Computed values

InGaZnO₄ (amorphous, low density, 5.24 g/cm³), Ga atom (bonded to 4 O; 3.92 Å from the defect) at an O vacancy holding one H (charge +1; as H on metal; the missing O was bonded to 2 In and 2 Zn; nearest metals In at 2.0 Å, Zn at 2.2 Å, In at 2.2 Å, Zn at 2.3 Å and Ga at 3.4 Å) by r²SCAN (remark: not checked against measurements; a learned potential made the glass; without the cell's charged background, about 0.2 eV higher per unit of positive charge; with the core hole its sign may differ) → initial-state contribution to the Ga 1s binding energy shift from the average over Ga atoms in the defect-free film -0.01 eV, Ga 1s binding energy shift in the initial-state approximation, relative to the same atom without the defect -0.07 eV